Calculated properties

The etch step *TaO + *Cl → TaOCl(g) (the Ta is an adatom, and takes Cl from the terrace) on Ta(110) with 4.9 Cl per nm² on its terrace (1.23 nm² cell) was studied in r2SCAN+rVV10 (remark: other bonds change too), where its zero-point correction to the activation barrier equals 0.00 eV. The 14 O atoms (those within 4 Å of the defect) at an O vacancy holding two H (charge 0; as two H on metals; the missing O was bonded to 2 In and 2 Ga; nearest metals Ga at 2.0 Å, Ga at 2.0 Å, In at 2.6 Å, In at 2.6 Å and Ga at 3.5 Å) in amorphous InGaO_x (In/Ga = 2/1) was studied in r2SCAN (remark: not checked against measurements; a learned potential made the glass), where its mean initial-state chemical shift in O 1s binding energy with respect to the same sites in the defect-free host equals -0.07 eV. A Si atom (in H2ISi; bonded to 2 H and I, and to O of the surface) of reacted SiH2I2 (split into H2ISi (on O) and I (on La)) on (0001)-oriented hexagonal La$_2$O$_3$ with a hydroxylated surface carrying 10.0 OH sites per nm² (coverage 0.83 per nm²) was studied in r2SCAN ΔSCF on r2SCAN+rVV10 geometries (remark: not checked against measurements; one of several forms of this termination; the surface is metastable, as it has a lower form; other products may be lower), where its ΔE$_B$(Si 2p3/2), initial-state part (vs. Si bound to 2 H and 2 I in gas-phase SiH$_2$I$_2$) equals -2.38 eV. Within r2SCAN, an O atom (bonded to 2 In and 1 Ga; 2.21 Å from the defect) at interstitial H (charge +1; as a hydroxyl; nearest metals Ga at 2.5 Å, In at 2.6 Å, In at 2.8 Å, In at 2.8 Å and In at 3.1 Å) in In-Ga-Zn oxide (amorphous, 2:3:1 metal atomic ratio) (remark: such values missed their lab check; a learned potential made the glass) is found to have a ¹⁷O quadrupole coupling constant (C_Q) of 3.25 MHz and an electric field gradient asymmetry parameter of 0.58. Within DD-PBE0 on HSE06 geometries, Pd on Ti's site in rutile TiO2 in P42/mnm (charge -1, spin 1/2, about D2h symmetry, nucleus: Ti with 6 O at 1.87 to 2.00 Å, 3.58 Å from the atom with the most spin, mean of 4 alike) (remark: not checked against measurements) is found to have a nuclear quadrupole coupling constant C$_Q$ of ⁴⁷Ti of -27.6 MHz. Within DD-PBE0, amorphous gallium zinc oxide (Ga:Zn = 1:1 in atomic ratio) with interstitial oxygen (at a site where it rests at charge 0 as a peroxide ion, with O bonded to Ga at 1.93 Å, Zn at 2.02 Å, and O bonded to Zn at 1.96 Å, Zn at 1.96 Å, Fermi level at the conduction band minimum, against ½O2) (remark: a learned potential made the glass; not checked against measurements, and a related check on crystals missed; a single hole may be bound too weakly; one site in one model; may include the glass's own relaxation) is found to have an E$_{form}$, charge state -1 of -0.36 eV. An O atom (bonded to 3 In; 3.43 Å from the defect) at an O vacancy holding one H (charge +1; as H on metal; the missing O was bonded to 3 In; nearest metals In at 2.1 Å, In at 2.3 Å, In at 2.4 Å, Zn at 3.1 Å and In at 3.8 Å) in amorphous InZnO_x (In/Zn = 5/1) was studied in r2SCAN (remark: not checked against measurements; a learned potential made the glass; without the cell's charged background, about 0.2 eV higher per unit of positive charge; with the core hole its sign may differ), where its initial-state ΔBE(O 1s) vs. the O mean in the defect-free film equals 0.18 eV and its initial-state ΔBE(O 1s) vs. the same atom without the defect equals 0.00 eV. The band of the W-O stretch of O bonded to Ga and W (mixed with the Ga-O stretch of O bonded to Ga and W; one mode per cell) at the reacting site before the step O-H* + O-WF5* → (O)2WF4* + HF (earlier: WF6 binds at O-H and loses F as HF) on a-InGaZnO$_4$ (6.9 OH/nm²) (1.2 nm² cell) was studied in PBEsol (remark: one small patch, and a learned potential made the glass), where its average bond length for the stretching mode equals 1.802 Å.